Ni₃AgAl₄ in P4/mmm, substitutional Fe on the Ni site (Fe_{Ni}) (site 1 of 2), substitution level 1/12 by r2SCAN meta-GGA -> density of states within about 0.4 eV of the Fermi level 0.341 states/eV per atom, spin polarisation near the Fermi level 1.44 %, net spin moment of the cell 1.675 μB, largest spin moment on one atom 1.583 μB
ordered Hf₀.₅Ti₀.₅F₃ in Fm3̄m, substitutional O on the F site (O_{F}), substitution level 1/24 by r2SCAN meta-GGA (remark: doubtful: the run may have ended in a false, metastable or unconverged electronic or spin state) -> density of states within about 0.4 eV of the Fermi level 0.266 states/eV per atom, largest spin moment on one atom 1.396 μB
V₄GaGe in P4/mmm, substitutional As on the Ge site (As_{Ge}), substitution level 1/4 by N12 -> density of states within about 0.4 eV of the Fermi level 0.775 states/eV per atom
Hf₄VGa₃ in I4/mcm by HSE06 hybrid DFT -> density of states within about 0.4 eV of the Fermi level 0.713 states/eV per atom
MoNiAl₁₀ in R3̄, substitutional Li on the Ni site (Li_{Ni}), substitution level 1/4 by r2SCAN meta-GGA -> density of states within about 0.4 eV of the Fermi level 0.453 states/eV per atom
NiTa₂S₆, neutral vacant Ta site (Vac_{Ta}) in a sheet, calculated in a cell of 27 atoms by AM05 -> density of states within about 0.4 eV of the Fermi level 0.204 states/eV per atom
Zr2Fe2In in P4/mbm, W substituting for Zr, 1 in 12 by HSE06 hybrid DFT (remark: doubtful: the cells may be in different spin or electronic states, so their differences needn't come from the stated change) -> density of states within about 0.4 eV of the Fermi level 0.460 states/eV per atom, spin polarisation near the Fermi level 0.04 %, net spin moment of the cell 25.63 μB, largest spin moment on one atom 3.031 μB
CrPt₄Ni₃ in C2/m, substitutional Au on the Ni site (Au_{Ni}) (next to 4 Ni and 8 Pt), substitution level 1/12 by HSEsol -> density of states within about 0.4 eV of the Fermi level 0.294 states/eV per atom, spin polarisation near the Fermi level -14.08 %, net spin moment of the cell 28.66 μB, largest spin moment on one atom 3.082 μB
TaMoN in P4/nmm, substitutional As on the N site (As_{N}), As doping level: 6.25% by DFT (PBEsol) -> density of states within about 0.4 eV of the Fermi level 0.288 states/eV per atom
Sr₂Zn₃Ga₄Ge in P4̄m2, neutral Sr antisite on the Zn site (Sr_{Zn}) (4-fold site), calculated in a cell of 30 atoms by HISS -> density of states within about 0.4 eV of the Fermi level 0.236 states/eV per atom
ordered InTe₀.₃₇₅Se₀.₂₅S₀.₃₇₅ in Cm by optB88-vdW -> density of states within about 0.4 eV of the Fermi level 0.401 states/eV per atom
Ti2CrIr2CoGa2 in P-4m2 by r2SCAN meta-GGA -> density of states within about 0.4 eV of the Fermi level 0.506 states/eV per atom, spin polarisation near the Fermi level -8.44 %, largest spin moment on one atom 2.650 μB